diamond cubic Si [Fd-3m], Au on Si's site next to Ga on Si's site, net spin 1 μB at charge -1 and 0 μB at charge -2 | HSE06 | transition level above valence band (-1/-2): 1.10 eV | transition level below conduction band (-1/-2): 0.03 eV
gas-phase dissociative ionization e⁻ + Ta(vinyl)Cl4 → TaCl4⁺ + C2H3 + 2 e⁻ | CCSD(T)//ωB97X-D3(BJ) (remark: not checked against measurements) | thermochemical threshold energy at 0 K: 9.87 eV